First-principles data

With transition-state theory on HSE06-D3(BJ)//r²SCAN+rVV10, we obtain for the reaction [C7H8N]* + HfCl4 → Cl* + [C7H8N]HfCl3 at a full inhibitor layer of p-toluidine (bound by toluidine + OH* → C7H8N* + H2O; 4.2 per nm²) on amorphous HfO2 with 6.7 OH per nm² (1.19 nm² cell, gas at 10 Pa) (remark: not checked against measurements; one patch of a glass that a learned potential made; with estimated vibrations) a Arrhenius activation energy of desorption of the gaseous product (250 °C) of 0.82 eV and a log10 of the rate constant of desorption of the gaseous product in s⁻¹ (250 °C) of 12.2.